Task: estimate the r2SCAN result for ScZr2Ir (#71).
Answer: avg. Bader vol. (Sc) 11.9 Å³, avg. Bader vol. (Zr) 19.4 Å³ and avg. Bader vol. (Ir) 30.7 Å³

Task: estimate the r2SCAN+U result for Ca2MnTiO6 (#87).
Answer: avg. Bader vol. (Ca) 11.3 Å³, avg. Bader vol. (Mn) 6.4 Å³, avg. Bader vol. (Ti) 6.6 Å³ and avg. Bader vol. (O) 11.9 Å³

Task: estimate the r2SCAN result for Hf2V3Rh (#166).
Answer: avg. Bader vol. (Hf) 15.3 Å³, avg. Bader vol. (V) 14.4 Å³ and avg. Bader vol. (Rh) 22.9 Å³

Q: What does r2SCAN give for Ti4N5 (I4/m)?
A: The avg. Bader vol. (Ti) is 7.4 Å³ and the avg. Bader vol. (N) is 12.4 Å³.

Task: estimate the r2SCAN result for BaPt4Sn4 (#86).
Answer: avg. Bader vol. (Ba) 30.1 Å³, avg. Bader vol. (Pt) 27.3 Å³ and avg. Bader vol. (Sn) 20.0 Å³

Task: estimate the r2SCAN result for Ba5Pt2Au2 (Cmce).
Answer: avg. Bader vol. (Ba) 28.9 Å³, avg. Bader vol. (Pt) 36.5 Å³ and avg. Bader vol. (Au) 42.9 Å³

Q: What does r2SCAN+rVV10 give for RbCrP2Se7 (#5)?
A: The avg. Bader vol. (Rb) is 29.7 Å³, the avg. Bader vol. (Cr) is 10.8 Å³, the avg. Bader vol. (P) is 15.0 Å³ and the avg. Bader vol. (Se) is 33.0 Å³.

Task: estimate the r2SCAN result for RhPtGa2 (P4/mmm).
Answer: avg. Bader vol. (Rh) 16.1 Å³, avg. Bader vol. (Pt) 18.6 Å³ and avg. Bader vol. (Ga) 11.0 Å³

Task: estimate the r2SCAN result for La2YIr9 (R-3m).
Answer: avg. Bader vol. (La) 18.9 Å³, avg. Bader vol. (Y) 14.5 Å³ and avg. Bader vol. (Ir) 18.5 Å³

Task: estimate the r2SCAN result for LaNiRh2Ga4 (R-3m).
Answer: avg. Bader vol. (La) 23.7 Å³, avg. Bader vol. (Ni) 11.8 Å³, avg. Bader vol. (Rh) 19.8 Å³ and avg. Bader vol. (Ga) 15.1 Å³

Q: What does r2SCAN give for Ti2Pd3Cu3 (#155)?
A: The avg. Bader vol. (Ti) is 9.8 Å³, the avg. Bader vol. (Pd) is 17.5 Å³ and the avg. Bader vol. (Cu) is 13.2 Å³.

Q: What does r2SCAN+U give for Sr3Cr(BO3)3 (#148)?
A: The avg. Bader vol. (Sr) is 16.0 Å³, the avg. Bader vol. (Cr) is 7.8 Å³, the avg. Bader vol. (B) is 1.5 Å³ and the avg. Bader vol. (O) is 14.0 Å³.

Task: estimate the r2SCAN result for Mo2Rh6Pt (#69).
Answer: avg. Bader vol. (Mo) 12.4 Å³, avg. Bader vol. (Rh) 14.5 Å³ and avg. Bader vol. (Pt) 16.1 Å³

Task: estimate the r2SCAN result for Sr3Mg4Si4 (#71).
Answer: avg. Bader vol. (Sr) 19.9 Å³, avg. Bader vol. (Mg) 7.8 Å³ and avg. Bader vol. (Si) 42.6 Å³

Task: estimate the r2SCAN result for V15Cr (#65).
Answer: avg. Bader vol. (V) 13.1 Å³ and avg. Bader vol. (Cr) 14.7 Å³

Task: estimate the r2SCAN result for ZrCuZnSn (Pmmm).
Answer: avg. Bader vol. (Zr) 15.0 Å³, avg. Bader vol. (Cu) 16.2 Å³, avg. Bader vol. (Zn) 16.3 Å³ and avg. Bader vol. (Sn) 22.6 Å³

Q: What does r2SCAN give for Fe4RhIr3 (#47)?
A: The avg. Bader vol. (Fe) is 9.4 Å³, the avg. Bader vol. (Rh) is 15.9 Å³ and the avg. Bader vol. (Ir) is 17.8 Å³.

Q: What does r2SCAN+rVV10 give for LiBaBiSe3 (#11)?
A: The avg. Bader vol. (Li) is 3.6 Å³, the avg. Bader vol. (Ba) is 28.0 Å³, the avg. Bader vol. (Bi) is 23.6 Å³ and the avg. Bader vol. (Se) is 37.7 Å³.

Q: What does r2SCAN give for La4Rh4O11 (#6)?
A: The avg. Bader vol. (La) is 17.4 Å³, the avg. Bader vol. (Rh) is 13.3 Å³ and the avg. Bader vol. (O) is 11.2 Å³.

Task: estimate the r2SCAN+rVV10 result for Ba2SrBi2 (#72).
Answer: avg. Bader vol. (Ba) 34.7 Å³, avg. Bader vol. (Sr) 24.0 Å³ and avg. Bader vol. (Bi) 68.2 Å³

Q: What does r2SCAN+rVV10 give for BaSiAs2 (#122)?
A: The avg. Bader vol. (Ba) is 27.8 Å³, the avg. Bader vol. (Si) is 14.3 Å³ and the avg. Bader vol. (As) is 32.4 Å³.

Task: estimate the r2SCAN result for SrCuF4 (#140).
Answer: avg. Bader vol. (Sr) 16.0 Å³, avg. Bader vol. (Cu) 10.9 Å³ and avg. Bader vol. (F) 14.4 Å³

Q: What does r2SCAN+rVV10 give for Tl2MnSnTe4 (#121)?
A: The avg. Bader vol. (Tl) is 29.2 Å³, the avg. Bader vol. (Mn) is 16.4 Å³, the avg. Bader vol. (Sn) is 23.5 Å³ and the avg. Bader vol. (Te) is 39.6 Å³.

Task: estimate the r2SCAN result for Ba2Au4Ge3As (#115).
Answer: avg. Bader vol. (Ba) 25.1 Å³, avg. Bader vol. (Au) 24.8 Å³, avg. Bader vol. (Ge) 19.4 Å³ and avg. Bader vol. (As) 21.3 Å³